{"compound": "calcium copper silicide (Ca2CuSi)", "space_group": "P21/m, #11", "method": "r²SCAN", "g(EF) [per eV per atom]": 0.45}
{"compound": "SrScGa intermetallic", "space_group": "P4/nmm, #129", "method": "r²SCAN", "g(EF) [per eV per atom]": 0.45}